Calculated properties

Q: What does HSE06@PBE give for Pb substituting for Sn in a sheet of SnPS3 (1 in 6)?
A: The E$_{vac}$ − E$_{VBM}$ is 6.26 eV.

Task: estimate the SCAN result for the (11$\bar{2}$0) Al$_2$GaP$_2$As surface [P3m1] (thickness t = 7.8 Å).
Answer: E$_{vac}$ − E$_{VBM}$ 5.77 eV

Task: estimate the DFT-PBE result for the (11$\bar{2}$0) MgCd$_2$Te$_3$ surface [P3m1] (thickness t = 9.3 Å).
Answer: E$_{vac}$ − E$_{VBM}$ 5.49 eV

Task: estimate the DFT-PBEsol result for the (10$\bar{1}$0) ZrSiC$_2$ surface [P6$_3$mc] (thickness t = 11.4 Å).
Answer: E$_{vac}$ − E$_{VBM}$ 3.11 eV

Task: estimate the hybrid DFT (HSE06) result for the (100) surface of KAgTe [P4/nmm] (14.2 Å film).
Answer: E$_{vac}$ − E$_{VBM}$ 4.00 eV

Q: What does PBE+D3(BJ) give for the (11$\bar{2}$0) CuInO$_2$ surface [P3m1] (thickness t = 5.2 Å)?
A: The E$_{vac}$ − E$_{VBM}$ is 4.61 eV.

Task: estimate the PBE+D3(BJ) result for the (100) θ-Al$_2$O$_3$ surface (thickness t = 5.8 Å).
Answer: E$_{vac}$ − E$_{VBM}$ 6.97 eV

Task: estimate the DFT (LDA) result for the (110) LiAlH$_4$ surface [P$\bar{4}$3m] (thickness t = 5.7 Å).
Answer: E$_{vac}$ − E$_{VBM}$ 7.09 eV

Q: What does PBEsol+D3(BJ) give for the (111) antifluorite Li$_2$Se surface (thickness t = 3.4 Å)?
A: The E$_{vac}$ − E$_{VBM}$ is 4.33 eV.

Task: estimate the DFT-PBEsol result for a sheet of HfZrP2ICl.
Answer: E$_{vac}$ − E$_{VBM}$ 5.58 eV

Task: estimate the HSE03 result for the (010) Sc$_2$TiSiO$_7$ surface [Cm] (thickness t = 13.0 Å).
Answer: E$_{vac}$ − E$_{VBM}$ 7.19 eV

Task: estimate the RPBE result for the (010) PbZnS$_2$ surface [Cm] (thickness t = 7.6 Å) (remark: doubtful: the cells may differ in a second way, such as a distortion that only some of them made, so their differences needn't come from the stated change).
Answer: E$_{vac}$ − E$_{VBM}$ 5.16 eV